First-principles data

When a Zn atom (bonded to 4 O; 3.83 Å from the defect) at an O vacancy holding two H (charge +2; as one H on metal and a hydroxyl; the missing O was bonded to 1 In, 1 Ga and 1 Zn; nearest metals Zn at 1.9 Å, Ga at 2.0 Å, In at 2.5 Å, Ga at 2.7 Å and Ga at 3.1 Å) in amorphous InGaZnO4 is calculated with HSE06 on r2SCAN geometries (remark: such values missed their lab check; a learned potential made the glass), the nuclear quadrupole coupling constant C_Q of ⁶⁷Zn is 21.1 MHz.